Simulation summary

- Ti3Co in P4/mmm: rSCAN net spin moment 0.18 μB per atom
- LuNiSb in F-43m, on the lattice of ScNiSb: GGA-PBEsol net spin moment 0.00 μB per atom
- antiperovskite Ni3CdC in Pm-3m, on the lattice of Ni3CdN: GGA-PBE net spin moment 0.00 μB per atom
- B2 CoGa in Pm-3m, on the lattice of CoAl: r²SCAN net spin moment 0.16 μB per atom
- Ni3Ta in I4/mmm, fixed TaGa3 cell: r²SCAN net spin moment 0.02 μB per atom
- Al2NiCo in P4/mmm: DFT-LDA net spin moment 0.00 μB per atom
- CoGe in Pm-3m: AM05 net spin moment 0.31 μB per atom
- RuNi in R-3m, fixed NiCu cell: GGA-PBEsol net spin moment 0.00 μB per atom